{"formula": "LuHS", "sg": "P63/mmc", "xc": "r²SCAN+D4", "electron effective mass [electron masses]": 0.46}
{"formula": "Cs2Sn2O3", "sg": "R-3m", "xc": "DFT (r2SCAN)", "electron effective mass [electron masses]": 0.45}
{"formula": "Rb2Cd2Si2O7", "sg": "P-31m", "xc": "DFT (r2SCAN)", "electron effective mass [electron masses]": 0.41}
{"formula": "HgV2O6", "sg": "C2/m", "xc": "DFT (r2SCAN)", "electron effective mass [electron masses]": 5.68}
{"formula": "CdI2-type SiS2", "xc": "HSE06 with spin-orbit coupling where it matters", "electron effective mass [electron masses]": 0.39}
{"formula": "YAuO2", "sg": "P63/mmc", "xc": "DFT (r2SCAN)", "electron effective mass [electron masses]": 0.48}
{"formula": "Mg3ZnO4", "sg": "Cmmm", "xc": "DFT (r2SCAN)", "electron effective mass [electron masses]": 0.34}
{"formula": "CuGaSi2As4", "sg": "Pc", "xc": "DFT (r2SCAN)", "electron effective mass [electron masses]": 0.32}
{"formula": "ZnAlSbSe", "sg": "Pmn21", "xc": "DFT (r2SCAN)", "electron effective mass [electron masses]": 0.16}
{"formula": "Pb2ThO4", "sg": "I4/mmm", "xc": "DFT (r2SCAN)", "electron effective mass [electron masses]": 0.33}
{"formula": "TlAgS", "sg": "Pnma", "xc": "DFT (r2SCAN)", "electron effective mass [electron masses]": 0.36}
{"formula": "chalcopyrite AgGaS2", "sg": "I-42d", "xc": "DFT (r2SCAN)", "electron effective mass [electron masses]": 0.19}
{"formula": "AcCrS3", "sg": "Imma", "xc": "r²SCAN+rVV10", "electron effective mass [electron masses]": 0.56}
{"formula": "MoTeBr", "sg": "P-1", "xc": "DFT (r2SCAN)", "electron effective mass [electron masses]": 0.97}
{"formula": "trirutile MgSb2O6", "xc": "DFT (r2SCAN)", "electron effective mass [electron masses]": 0.31}
{"formula": "HgIn2Se4", "sg": "I-4", "xc": "DFT (r2SCAN)", "electron effective mass [electron masses]": 0.13}